At the WC level, PtIrCu₂ (space group Fm3̄m, #225) shows a DOS near EF (about ±0.2 eV) of 1.685 states/eV per atom and a Fermi-surface average of vF of 2.454 10⁵ m/s.
According to rVV10, TaWS₂Se₂ (space group P3m1, #156) ((0001) plane strained biaxially by +2%) has a DOS near EF (about ±0.2 eV) of 0.480 states/eV per atom, a strain energy of 11.08 meV/atom and a mean biaxial stress (tension positive) of 4.182 GPa.